| crystal | case | functional | shortest N-Rh contact [Å] | Bader charge on the nitrogen solute [e] | normal expansion relative to the clean grain boundary [Å] |
|---|---|---|---|---|---|
| N at the Σ5 (210)[001] symmetric tilt grain boundary of Rh (fcc) | interstitial, 1.24 solute atoms per nm² | r2SCAN | 2.01 | -0.90 | 0.06 |